Computed values

monoclinic SrP7 (P21/c), (10-1) face, Sr termination above P
functional: r²SCAN
isotropic surface stress f (tensile positive): 0.5 N/m

monoclinic gallium monosulfide (C2/m)
functional: HSE06
calculated monolayer band gap: 3.34 eV

Ta4VMn5 (P4/mmm), (001) surface, ending in Ta over Mn, Ta, Mn, Ta and Mn
functional: r²SCAN
work function φ: 4.55 eV

CsCu2Br3 (Cmcm), neutral Br vacancy, site 4c at 0 0.63 0.25, Br-rich
functional: r²SCAN+rVV10
formation energy of the unrelaxed defect: 3.14 eV
Δμ_tot: 1 μ_B

monoclinic BaAg2SnSe2S2 (C2), (22-1) face, Ag termination above Ba and, on the other side, Se termination above Sn
functional: r²SCAN+rVV10
average surface energy of the two slab faces: 0.55 J m-2
mean direction-averaged surface stress (tensile positive): 0.4 N/m

M'-type yttrium orthotantalate, (010) face, 2 O termination above Y
functional: r²SCAN
outward relaxation of surface O atoms relative to the slab center: -0.01 angstrom

CuBSe1.781S0.219 (I-42d), random substitutional alloy
functional: r²SCAN
cell volume per atom: 16.6 Å³ per atom

Pt0.067Ge0.933Te (R3m), random substitutional alloy
functional: r²SCAN+rVV10
formation energy per atom: -0.03 eV per atom